Calculated properties

| Compound | Symmetry | Case | Functional | Remark | Result |
|---|---|---|---|---|---|
| CaRu2BSnSi | P4mm | - | r²SCAN | - | density of states within about 0.4 eV of the Fermi level 0.272 states/eV per atom; energy of mixing from CaRu2BSi2 and CaRu2BSn2 in the P4/mmm structure -31.31 meV/atom |
| WCo3Ni4 | I4/mmm | - | r²SCAN+rVV10 | - | density of states within about 0.4 eV of the Fermi level 0.795 states/eV per atom; spin polarisation near the Fermi level -42.80 %; largest spin moment on one atom 2.080 μB |
| CuInSn2 | P4/mmm | Ga on the In site, doped with 25% gallium | OFR2 | doubtful: the k-mesh, or the interpolation on it, may be too coarse | density of states within about 0.4 eV of the Fermi level 0.414 states/eV per atom |
| V2CS | R-3m | neutral vanadium-site vacancy, 28-site supercell | GGA-PBEsol | - | density of states within about 0.4 eV of the Fermi level 0.625 states/eV per atom |
| Mn3Ir2Pt10Ga | P4mm | middle pair | r²SCAN | - | density of states within about 0.4 eV of the Fermi level 0.717 states/eV per atom; spin polarisation near the Fermi level 24.45 %; net spin moment of the cell 12.55 μB; largest spin moment on one atom 4.131 μB; interaction energy of the pair (negative for attraction) 0.160 eV |
| Y2BiO2 | I4/mmm | Hf on the Y site, on 1 of 10 sublattice sites | GGA-PBEsol | - | density of states within about 0.4 eV of the Fermi level 0.131 states/eV per atom |
| Ir5Sn7 | I4mm | Bi on the Sn site (site 1 of 3), on 1 of 21 sublattice sites | mBEEF | - | density of states within about 0.4 eV of the Fermi level 0.341 states/eV per atom |
| CoCu4Al2 | R-3m | - | GGA-PBEsol | - | density of states within about 0.4 eV of the Fermi level 0.501 states/eV per atom; spin polarisation near the Fermi level -9.71 %; largest spin moment on one atom 0.542 μB |
| titanium disulfide (TiS2) | - | Ta on the Ti site in a sheet, doped with 25% tantalum | LDA | - | density of states within about 0.4 eV of the Fermi level 0.378 states/eV per atom |
| CrCoAl5 | P4/mmm | neutral Cr-on-Co antisite, 28-site supercell | GGA-PBEsol | - | density of states within about 0.4 eV of the Fermi level 0.522 states/eV per atom; spin polarisation near the Fermi level 4.78 %; net spin moment of the cell 10.78 μB; largest spin moment on one atom 2.629 μB |
| SnGe11 | Pmm2 | neutral Ge-site vacancy (site 2 of 7), 24-site supercell | optB88-vdW | - | density of states within about 0.4 eV of the Fermi level 0.209 states/eV per atom |
| MgZr2Mo | P4/mmm | neutral Mo-on-Mg antisite, 32-site supercell | GGA-PBEsol | - | density of states within about 0.4 eV of the Fermi level 0.970 states/eV per atom |
| Ag6Sn5 | C2/c | - | GGA-PBEsol | - | density of states within about 0.4 eV of the Fermi level 0.366 states/eV per atom |
| Pt3ZrTeSe7 | P3m1 | S substituting for Se (site 7 of 7), 1 in 21 | rVV10 | doubtful: the average over energy may be far from the value at the Fermi level itself, and can even change the other way | density of states within about 0.4 eV of the Fermi level 0.321 states/eV per atom |
| RhPO5 | C2/c | neutral P self-interstitial, 28-site supercell | r²SCAN | doubtful | density of states within about 0.4 eV of the Fermi level 0.143 states/eV per atom |
| MnRh5Se8 | I-4m2 | neutral Rh-site vacancy (6-fold site), 28-site supercell | r²SCAN | - | density of states within about 0.4 eV of the Fermi level 0.473 states/eV per atom; spin polarisation near the Fermi level 10.91 %; net spin moment of the cell 6.469 μB; largest spin moment on one atom 3.859 μB |
| Y8As3Te4Se | R-3m | neutral Te-site vacancy (site 2 of 2), 32-site supercell | LDA | - | density of states within about 0.4 eV of the Fermi level 0.431 states/eV per atom |
| molybdenum mononitride (MoN) | P3m1 | Sc on the Mo site, on 1 of 18 sublattice sites | r²SCAN | - | density of states within about 0.4 eV of the Fermi level 0.514 states/eV per atom |
| Mn2CoO6 | - | Fe on the Mn site in a sheet, doped with 25% iron | GGA-PBEsol | not the ground state; doubtful: the cells may be in different spin or electronic states, so their differences needn't come from the stated change | density of states within about 0.4 eV of the Fermi level 0.545 states/eV per atom; spin polarisation near the Fermi level 3.62 %; net spin moment of the cell 10.51 μB |
| Ti3WAl2 | P4/mmm | - | GGA-PBEsol | - | density of states within about 0.4 eV of the Fermi level 0.726 states/eV per atom |
| Nb2WTiSi4 | Pmm2 | - | optPBE-vdW | - | density of states within about 0.4 eV of the Fermi level 0.541 states/eV per atom |
| Nb2Si3C5 | P3m1 | N on the C site (site 3 of 5), on 1 of 20 sublattice sites | BEEF-vdW | - | density of states within about 0.4 eV of the Fermi level 0.353 states/eV per atom |
| Pt3S2Se2Te2 | P3m1 | N on the S site (site 2 of 2), on 1 of 8 sublattice sites | optB88-vdW | - | density of states within about 0.4 eV of the Fermi level 0.289 states/eV per atom |
| Ba4N4ClF | C2 | - | HSE | - | density of states within about 0.4 eV of the Fermi level 0.180 states/eV per atom |